Calculated properties

trigonal CoGaGe$_{2}$ [P3m1] was studied in r²SCAN, where its density ρ equals 7.18 g/cc, its energy above the lowest-energy combination of other phases equals 58 meV per atom, its E$_{coh}$ per atom equals 3.88 eV atom⁻¹ and its electronic density of states at the Fermi level N(E$_{F}$) equals 0.30 per eV per atom.
Within r²SCAN, the (10-1) monoclinic MnOs$_{2}$O$_{6}$ surface [C2/m] is found to have an electron work function of 5.2 eV.
Within r²SCAN, NaCl-type strontium selenide (nonmagnetic calculation) is found to have an enthalpy of formation of -2.4 eV atom⁻¹. In experiments on SrSe (Fm-3m), the formation enthalpy is -385.8 kJ/mol (298 K).
tetragonal Ba$_{2}$CuSe$_{3}$ [P4/nmm] was studied in HSE06, where its net spin moment equals 0.0 μ_B/atom.
Within r²SCAN, monoclinic Sr$_{2}$CoSe$_{4}$ [Pc] is found to have a density ρ of 5.12 g/cc, an energy above the lowest-energy combination of other phases of 67 meV per atom, an E$_{coh}$ per atom of 4.07 eV atom⁻¹ and an electronic density of states at the Fermi level N(E$_{F}$) of 0.10 per eV per atom.
Cr3Ni3Pd [Imm2] was studied in r²SCAN, where its net spin moment equals 0.0 μ_B/atom.
Within PET-OMat, harmonic, on a structure that the potential relaxed and DFT didn't, ZnNi2GeO5 [P21/m] is found to have a lowest Γ-point optical phonon frequency from a machine-learned potential (negative if imaginary) of 67 1/cm, a highest zone-centre mode wavenumber from an ML force field neglecting LO/TO splitting of 660 1/cm, a minimum phonon frequency over cell-doubling q-points with a machine-learned interatomic potential (negative values denote imaginary frequencies) of 33 1/cm, a MLIP minimum phonon frequency ω$_{min}$ (negative if imaginary, otherwise 0) of 0 1/cm, an upper limit of the phonon spectrum predicted by an ML potential of 670 1/cm and an average vibrational frequency calculated with a machine-learned force field of 345 1/cm.
Within derived from diffusion Monte Carlo on cohesion (with LDA's fixed nodes) and from the RPA on formation and cohesion (on r2SCAN's orbitals), LiPN2 [I-42d] is found to have a RPA underestimate of E$_{coh}$ of 0.20 eV atom⁻¹.